* TlK4Br5 (space group #87): r2SCAN shifted to the HSE06 gap + spin-orbit coupling optical absorption edge at 1 μm⁻¹ (direct transitions only) 4.03 eV, computed absorption edge offset above E_g 0.00 eV, optical absorption edge at 10 μm⁻¹ (direct transitions only) 4.03 eV, 589 nm absorption coefficient due to k-conserving transitions 0.00 per μm, η_max of an ideal 0.5 μm thick solar cell (direct transitions only) 0.0 %
* C16H13ClINO (space group #2): r2SCAN+rVV10 shifted to the HSE06 gap optical absorption edge at 1 μm⁻¹ (direct transitions only) 3.75 eV, computed absorption edge offset above E_g 0.07 eV, optical absorption edge at 10 μm⁻¹ (direct transitions only) 3.82 eV, 589 nm absorption coefficient due to k-conserving transitions 0.00 per μm, η_max of an ideal 0.5 μm thick solar cell (direct transitions only) 0.4 %
* CaZnSi2N4 (space group I-4): r2SCAN shifted to the HSE06 gap optical absorption edge at 1 μm⁻¹ (direct transitions only) 4.61 eV, computed absorption edge offset above E_g 0.47 eV, optical absorption edge at 10 μm⁻¹ (direct transitions only) 5.63 eV, 589 nm absorption coefficient due to k-conserving transitions 0.00 per μm, η_max of an ideal 0.5 μm thick solar cell (direct transitions only) 0.0 %
* CuCs2PS4 (space group #70): r2SCAN+rVV10 shifted to the HSE06 gap optical absorption edge at 1 μm⁻¹ (direct transitions only) 3.25 eV, computed absorption edge offset above E_g 0.49 eV, optical absorption edge at 10 μm⁻¹ (direct transitions only) 4.28 eV, 589 nm absorption coefficient due to k-conserving transitions 0.00 per μm, η_max of an ideal 0.5 μm thick solar cell (direct transitions only) 2.1 %